First-principles data

trigonal Bi₄SeS (space group P3̄m1) | rev-vdW-DF2 | formation energy: -0.19 eV per atom